Calculated properties

Task: estimate the r2SCAN ΔSCF on r2SCAN+rVV10 geometries result for a surface Ir atom (bonded to 9 Ir, and to C of the adsorbate; 0.1 Å above the adsorbate-free surface's top heavy atom; one of 3 alike) beside intact adsorbed Pt(MeCp)Me3 on Ir(111) (clean surface) (adsorption density 0.98 nm⁻²) (remark: its lab check passed, but had no case like this).
Answer: Ir 4f7/2 XPS peak position on a Fermi-referenced binding-energy scale calibrated with one measured line 60.49 eV, ΔBE(Ir 4f7/2) vs. the substrate peak -0.32 eV, Ir 4f7/2 BE shift from the substrate line (initial-state part only) -0.43 eV and core-hole screening contribution to the Ir 4f7/2 BE shift relative to the substrate signal 0.11 eV